Simulation summary

formula & symmetry & functional & theoretical minimum direct band gap [eV] \\
\hline
Rb2K4O3 & C2/m & hybrid DFT (HSE06) & 3.09 \\